Q: What does r2SCAN give for Nb2Ni3Si in R-3m?
A: The bulk modulus is 224 GPa.